Within r²SCAN+D4, neutral antisite mercury on the tellurium sublattice (Hg(Te)) in KNaHgTe2 (space group I-4m2) (pure-element reservoirs, 25-atom supercell) is found to have a formation energy of 1.3 eV.
The neutral nickel vacancy (V(Ni)) (site 1 of 2) in La4Ni3Sb8 (space group Fmm2) (pure-element reservoirs, 30-atom supercell) was studied in r²SCAN+rVV10, where its formation energy equals 0.3 eV.
The neutral carbon vacancy (Vac(C)) (site 3 of 5) in Ta3TiVC5 (space group R3m) (pure-element reservoirs, 40-atom supercell) was studied in DFT (PBEsol), where its formation energy equals 0.9 eV.
Within DFT (r2SCAN), the neutral gallium vacancy (V(Ga)) (site 1 of 4) in Ga3As2Sb (space group R3) (pure-element reservoirs, 24-atom supercell) is found to have a formation energy of 2.5 eV.
A neutral Pt-on-Ge antisite (next to 2 Pt and 4 W) in WPt2Ge3 (space group Pmc21) (24-atom cell, from the pure elements) was studied in DFT (PBEsol), where its formation energy equals 1.5 eV.
Within WC, neutral antisite indium on the gallium sublattice (In(Ga)) (site 3 of 3) in InGa5P6 (space group P-4m2) (pure-element reservoirs, 24-atom supercell) (remark: doubtful: it includes the strain energy of another functional's geometry) is found to have a formation energy of 0.6 eV.
Neutral antisite phosphorus on the boron sublattice (P(B)) in wurtzite boron phosphide (space group P6_3mc) (36-atom simulation cell, B-rich chemical potentials) was studied in PBEsol+D3(BJ) (remark: doubtful: it includes the strain energy of another functional's geometry), where its formation energy equals 4.4 eV.
Within PET-OMat-S (machine-learned potential), the neutral nickel vacancy (V(Ni)) (site 2 of 3) in Y2MnNi4P3 (space group P-4m2) (pure-element reservoirs, 40-atom supercell) is found to have a formation energy of 1.3 eV.
Within DFT-LDA, the neutral silver vacancy (V(Ag)) (site 2 of 3) in Ag6Cu (space group I4/mmm) (35-atom simulation cell, Cu-rich chemical potentials) (remark: doubtful: it includes the strain energy of another functional's geometry) is found to have a formation energy of 1.5 eV.
The neutral tantalum vacancy (V(Ta)) (site 2 of 2) in ordered Ta0.5Nb0.5N (space group P-62m) (pure-element reservoirs, 36-atom supercell) was studied in PET-OMat-S (machine-learned potential), where its formation energy equals 2.7 eV.
Neutral antisite antimony on the selenium sublattice (Sb(Se)) in CuSbSe (space group Pnma) (pure-element reservoirs, 24-atom supercell) was studied in DFT-LDA (remark: doubtful: it includes the strain energy of another functional's geometry), where its formation energy equals 0.7 eV.
The neutral barium vacancy (V(Ba)) in BaAg3Te3 (space group R-3) (pure-element reservoirs, 28-atom supercell) was studied in PET-OMat-S (machine-learned potential), where its formation energy equals 4.4 eV.
Within MS-B86bl, the neutral boron vacancy (V(B)) in Cr5B2Ge (space group I4/mcm) (pure-element reservoirs, 32-atom supercell) (remark: doubtful: it includes the strain energy of another functional's geometry) is found to have a formation energy of 2.2 eV.
Within DFT (PBEsol), neutral antisite aluminum on the platinum sublattice (Al(Pt)) in V6PtAl (space group Pm-3) (pure-element reservoirs, 32-atom supercell) is found to have a formation energy of 1.2 eV.
Within MACE-MPA-0 (machine-learned potential), the neutral carbon vacancy (V(C)) (site 1 of 4) in NbTi5C6 (space group P2/m) (pure-element reservoirs, 24-atom supercell) is found to have a formation energy of 0.7 eV.
The neutral selenium vacancy (V(Se)) (next to 3 Cu and 1 Pd) in PdCu2Se4 (space group Imma) (pure-element reservoirs, 28-atom supercell) was studied in DFT (PBEsol), where its formation energy equals 1.0 eV.
Within optB88-vdW, a neutral La vacancy (next to 4 La and 12 Ni) in La3Ni8Au (space group Cm) (36-atom cell, from the pure elements) (remark: doubtful: it includes the strain energy of another functional's geometry) is found to have a formation energy of 1.2 eV.
Within PET-OMat-S (machine-learned potential), neutral antisite vanadium on the zinc sublattice in V2ZnN (space group R-3m) (pure-element reservoirs, 28-atom supercell) is found to have a formation energy of 0.0 eV.
Within SevenNet-l3i5+D3(BJ) (machine-learned potential), a neutral F interstitial in ZrP2O6F2 (space group P-3) (33-atom cell, from the pure elements) is found to have a formation energy of -0.2 eV.
The neutral hafnium vacancy (Vac(Hf)) (next to 3 S and 3 Se) in Hf2VS3Se3 (space group P1) (pure-element reservoirs, 36-atom supercell) was studied in HSE06+D3(BJ) (remark: doubtful: it includes the strain energy of another functional's geometry), where its formation energy equals 8.9 eV.
Within DFT-LDA, a neutral Ag vacancy (next to 6 Ag, 3 In and 5 Mg) in Mg2Ag3In (space group Cmmm) (36-atom cell, from the pure elements) (remark: doubtful: it includes the strain energy of another functional's geometry) is found to have a formation energy of 0.7 eV.
A neutral S vacancy (site 3 of 6) in Zn7S6Se (space group R3m) (42-atom cell, from the pure elements) was studied in DFT (PBEsol), where its formation energy equals 3.7 eV.
A neutral interstitial hydrogen atom (H(i)) in ordered SrPd2P1.5Sb0.5 (space group P-4m2) (pure-element reservoirs, 30-atom supercell) was studied in DFT (r2SCAN), where its formation energy equals 0.3 eV.
The neutral zirconium vacancy (V(Zr)) (site 3 of 3) in ordered Zr0.75Ti0.25As (space group P3m1) (pure-element reservoirs, 32-atom supercell) was studied in PET-OMAD-S (machine-learned potential), where its formation energy equals 2.9 eV.